TmPdAl (No. 62) by r²SCAN -> spectral extent of optical hyperbolicity 0.00 eV, average interband contribution to Im(ε) in the 800–2500 nm range 36
LaZn3As3 (No. 176) by r²SCAN+rVV10 -> lanthanum 5d occupation number per atom 2.1, lanthanum 4f occupation number per atom 0.3, occupied La 4f band center relative to the valence band maximum -1.85 eV, zinc 3d occupation number per atom 10, occupied Zn 3d band center relative to the valence band maximum -7.51 eV, arsenic 4s occupation number per atom 1.7
BaSr6Zn2 (No. 12) by r²SCAN -> shear modulus of elasticity 9.8 GPa, Young's modulus 23.9 GPa, transverse contraction ratio 0.23, theoretical density 3.27 g/cm^3, incompressibility K 14.5 GPa, universal anisotropy index (5G_V/GR + KV/KR − 6) 0.28
CrSnF4 (No. 109) by r²SCAN+U shifted to the HSE06 gap -> photon energy hν at the 1 per micron onset of direct absorption 3.52 eV, calculated absorption threshold measured from the band-gap energy 0.05 eV, photon energy hν at the 10 per micron onset of direct absorption 3.66 eV, optical absorption coefficient for vertical transitions at a wavelength of 589 nm 0.00 per μm, ideal solar cell efficiency for a 0.5 μm thick absorber with direct absorption only 1.1 %
Ba5V3O12F apatite by r²SCAN -> hydrostatic pressure coefficient of the energy gap 10.3 meV/GPa, calculated band gap volume deformation potential -0.67 eV, calculated direct-gap volume deformation potential aV -0.91 eV, incompressibility K 65.6 GPa
Cs2CaH4 (No. 139) by r²SCAN -> electron band mass 0.71 m₀
SrCaS2 (No. 123) by r²SCAN+rVV10 shifted to the HSE06 gap -> static refractive index n(0) 2.11, high-frequency relative permittivity 4.44, n at 589 nm 2.19, zero-frequency electronic birefringence Δn(0) 0.001, refractive-index anisotropy at 589 nm 0.001, V-number 19
TaPd8Al2 (Immm) by r²SCAN -> formation enthalpy -0.6 eV atom⁻¹
Na3OsO5 (No. 152) by r²SCAN -> spin-orbit-corrected cohesive energy E_coh 4.36 eV atom⁻¹
MgNi2Zn2 (No. 127) by r²SCAN -> Im ε_inter at ħω = 0.5 eV 46, Im ε_inter at ħω = 0.75 eV 38, Im ε_inter at ħω = 1 eV 32, Im ε_inter at ħω = 1.25 eV 30, Im ε_inter at ħω = 1.5 eV 21, Im ε_inter at ħω = 2 eV 15
Sr3Pd7B2 (R-3m) by r²SCAN -> V/N 18 Å³ per atom
Y6AgIn3 (No. 11) by r²SCAN -> density of states at the Fermi energy 0.71 per eV per atom